Calculated properties

According to RPBE, Zn5 cluster adsorbed on clean NiAl(110) (putative global minimum, unreacted with the surface) (remark: the same calculation in r2SCAN+rVV10 missed its lab check; the flat form isn't level) has an E_b = [n E_adatom/slab − E_cluster/slab − (n − 1) E_slab]/n of 0.14 eV, an energy per atom above the bulk-metal reference of -0.06 eV, a mean adsorption energy per atom relative to free atoms (positive = exothermic) of 0.80 eV and a dissociation energy into adsorbed 3-atom and 2-atom clusters of 0.40 eV.
According to r²SCAN+rVV10//rev-vdW-DF2, CH2CCHC(CH2)O adsorbed on Al/Cu-terminated η2-CuAl(001) (axes b < c < a) (remark: the same calculation in rev-vdW-DF2 missed its lab check) has a formation energy relative to CH₄(g), H₂O(g) and H₂(g) of 5.12 eV.
According to DD-PBE0 on HSE06 geometries, a pair made of a hafnium-on-silicon substitution and a carbon-on-silicon substitution in beta-trisilicon tetranitride (charge +1, spin 1/2, about C1 symmetry, nucleus: Si with 4 N at 1.70 to 1.77 Å, 3.28 Å from the atom with the most spin) has a Voronoi atomic spin population ρ of 0.001 electrons.
At the PBEsol level, the band of the Si-O stretch of OH bonded to Ga and Si (one mode per cell) at the reacting site after the step O-SiH2(NHtBu)* + H2O → O-SiH2(OH)* + tBuNH2 (earlier: SiH2(NHtBu)2 binds at O-H and loses NHtBu as tBuNH2) on amorphous InGaZnO4 with 6.9 OH per nm² (1.2 nm² cell) (remark: not checked against measurements; one small patch, and a learned potential made the glass; the product may have lower forms; rough, from few k-points) shows an integrated IR absorption intensity per cell, summed over both in-plane polarisations of 43 km/mol.
According to r²SCAN + T-matrix, Zn on B's site in BN (F-43m) (charge +1, 2 unpaired electrons) (remark: not checked against measurements; the defect's scattering is probably a little low; a charged defect's resonance can depend on the cell's size; leaves out scattering by the defect's spin or reorientation; rough, as its spin state depends on the k-points; sensitive to a small gap between the defect's levels) has a f_res,min from the phonon scattering phase shifts, sharp or broad resonance of 6.4 THz.
According to PBEsol on r²SCAN geometries, amorphous W₃₉Si₂₃N₃₈ with one W atom replaced by Ta (mean of the per-site values) (remark: not checked against measurements; a learned potential made the glass) has a substitution energy with bulk Ta and bulk W as reference states of -1.14 eV.
At the LAK on r²SCAN geometries level, an In atom (neighbours O at 2.10, 2.10 and 2.12 Å; H at 1.87 and 1.89 Å; nearest metal In at 3.15 Å; 1.7 Å from the defect) at an O vacancy holding two H (charge 0; as two H on metals; the missing O was bonded to 4 In; nearest metals In at 1.7 Å, In at 2.4 Å, In at 2.4 Å, In at 2.8 Å and Zn at 3.7 Å) in amorphous In-Zn oxide (In:Zn = 2:1) (remark: such values missed their lab check, which had only other elements; a learned potential made the glass; includes a lasting rearrangement of the glass) shows a ¹¹⁵In quadrupole coupling C_Q (eQV_zz/h) of -110 MHz and an electric field gradient asymmetry parameter of 0.59.
At the r²SCAN level, vanadium (V, which isn't a vacancy) on Al's site in rhombohedral LaAlO3 (R-3c) (net spin 2 μB at charge 0 and 3 μB at charge -1) (remark: this method missed its lab check) shows a (0/1-) thermodynamic transition level above the valence band edge of 3.50 eV and a (0/1-) thermodynamic transition level below the conduction band edge of 0.89 eV.
At the DD-PBE0 on HSE06 geometries level, a pair made of hydrogen in an interstitial position and a chlorine-on-oxygen substitution in baddeleyite (zirconium(IV) oxide) (charge -1, spin 1/2, on the O site with 3 Zr at a mean 2.09 Å, about C1 symmetry, nucleus: O with 4 Zr at 2.14 to 2.23 Å, 2.17 Å from the atom with the most spin) shows a ¹⁷O isotropic hyperfine coupling constant of 0.57 MHz, an A_dip(¹⁷O) (A∥ = A_iso + 2A_dip) of -2.85 MHz, a ¹⁷O nuclear quadrupole coupling e²Qq/h of -0.86 MHz and a Voronoi atomic spin population ρ of 0.035 electrons.
At the r²SCAN+rVV10//rev-vdW-DF2 level, Ru(acac)3* on Ru(0001) with 15.7 Zn* per nm² (1.59 nm² cell, acac: acetylacetonate) (remark: the same calculation in rev-vdW-DF2 missed its lab check on clean surfaces; it binds differently on the clean surface) shows an adsorption energy penalty vs. the clean surface (positive = weaker binding) of 3.06 eV.
At the TASK level, a near-interfacial C DB (three back bonds to Si) with added S in a stack of SiO₂ on {0001}-oriented 4H-SiC (distance from interface 2 0.9 Å, within 4H-SiC, (0001̄) C-face in contact with SiO₂) (remark: one site in one model; a lower structure may be missing; its depth differs with its charge; the same calculation in HSE06 missed its lab check) shows an ε(+1/0) − E_VBM, 4H-SiC of 0.34 eV and an ε(0/-1) − E_VBM, 4H-SiC of 1.73 eV.
According to HSE06 ΔSCF on r²SCAN+rVV10 geometries, a surface C atom (bonded to 2 H and O, and to O of the adsorbate; 0.1 Å below the adsorbate-free surface's top heavy atom) beside reacted atomic O (turned into OH (with H from the slab, on C)) on (101) face of alpha-cristobalite (SiO₂) bearing 4.9 OCH₃ groups per square nanometer (0.61 nm⁻² coverage) (remark: its lab check passed, but had no case like this; other products may be lower) has an E_B(C 1s) (adsorbate-free surface E_vac = 0, calibrated to one experimental line) of 292.65 eV.